HSEsol gives Cd2HgTe3 (Cmc2_1, orthorhombic) a volume of 34 Å³/atom.
N12 predicts that Ba3NiO4 (R-3c) (remark: doubtful) has a theoretical widest gap near the Fermi level of 1.255 eV.
hybrid DFT (HSE06) gives a (010) slab of lutetium pyrosilicate (Lu2Si2O7) (P2_1/c, monoclinic) (10.6 Å thick film) a surface energy of 1.1 J/m2.
AM05 predicts that a (10-10) slab of Rh2Ga2Ge (P-3m1, trigonal) (14.3 Å thick film) has a density of states within about 0.2 eV of the Fermi level of 0.535 states/eV per atom.
PET-OMat-S (machine-learned potential) gives a neutral Ta vacancy (site 7 of 7) in ordered Ta1.75Nb0.25C (P3m1, trigonal) (supercell size: 48 atoms, reference: pure elements) a defect formation energy of 4.4 eV.
DFT (PBEsol) predicts that a neutral Se vacancy in K2PdSe2 (Immm, orthorhombic) (cell size N_atoms = 35) (remark: doubtful: it relaxed to a cell whose proportions differ from the given one's by over 8%) has a theoretical widest gap near the Fermi level of 0.570 eV and a theoretical gap between filled and empty levels of 0.570 eV.
HISS predicts that a neutral O vacancy in Zr6AlO (R-3) (32-atom cell) has a density of states within about 0.4 eV of the Fermi level of 0.643 states/eV per atom.
MS0 predicts that the (100) surface of Si2C (I-4m2) (6.5 Å film) has a density of states within about 0.2 eV of the Fermi level of 0.127 states/eV per atom.
PET-OMat-S (machine-learned potential) gives Mn3C2 (R-3c) a lowest optical phonon at the zone centre (negative if imaginary) of 147.8 cm⁻¹.
TM predicts that a (100) slab of YMn2Si2 (I4/mmm, tetragonal) (3.8 Å thick film) has a work function of 4.4 eV.
PET-MAD-S 1.6 (machine-learned potential) predicts that C-site F in rock-salt zirconium carbide (Fm-3m, cubic) (1 out of 16) has a substitution energy of -4.2 eV.
DFT (r2SCAN) predicts that Ag2LiPO4 (I-4, tetragonal) has an energy of formation of -1.7 eV/atom.